DFT results

| Formula | Symmetry | Theory | Remark | Formation energy [eV per atom] |
|---|---|---|---|---|
| 3R-YCuO$_2$ | - | PBEsol | - | -2.43 |
| cubic Sr$_3$CdO$_4$ | #221 | PBEsol | - | -2.37 |
| tetragonal NbWC | #129 | r2SCAN | - | -0.43 |
| rhombohedral HfTiSi | #160 | PBE | doubtful: it includes the strain energy of another functional's geometry | -0.20 |
| tetragonal Ru$_2$Al$_3$ | #139 | PBE | - | -0.70 |
| cubic ordered Rb$_{0.25}$Na$_{0.75}$Br | #221 | PET-OMAD-S (machine-learned potential) | - | -1.64 |
| Mg3N | P6322 | PBEsol | - | -0.28 |
| cubic Sr$_4$SO$_3$ | #221 | PBE | - | -2.39 |
| TiTa2Ru3 | P4/mmm | r²SCAN+SOC | - | -0.52 |
| tetragonal ordered Sc$_{0.5}$Al$_{0.5}$N | #129 | PBEsol | - | -1.65 |
| tetragonal TiAgGa$_2$ | #123 | LDA | - | -0.35 |
| YP6 | Pm-3m | PET-OMat-S (machine-learned potential) | - | 0.84 |
| ZnIn2 | Fm-3m | PBE+SOC | - | 0.04 |
| Ca₂AsBr | #166 | LDA | - | -1.72 |
| tetragonal NbZr$_2$CN$_2$ | #107 | PBE | doubtful: it includes the strain energy of another functional's geometry | -1.41 |
| hexagonal CrC$_2$ | #180 | PBEsol | - | 1.08 |